First-principles data

According to GGA-PBE, substitutional Co on the Si site (Co_Si) (next to 1 Ge and 3 Si) in ordered Ge0.25Si0.75 (Cmcm, no. 63) (substituted fraction x = 1/24) (remark: doubtful: it includes the strain energy of another functional's geometry) has a substitution energy of 1.48 eV.

According to GGA-PBEsol, neutral Au on the Zn site (Au_Zn) in ZnAu (P63/mmc, no. 194) (32-atom supercell, Au-rich conditions) has a formation energy of 0.39 eV.

At the PBE+D3(BJ) level, rhombohedral MoS2 shows a CBM effective mass of 0.62 m₀. In the lab, MoS2 (P63/mmc) shows an electron mass of 0.85 m_e (approximate, electron-doped surface layer, density of order 1e13 cm-2, ARPES).

At the r²SCAN level, the (001) facet of B20 CoGe (7.0-Å-thick slab) shows a surface energy of 1.41 J/m2.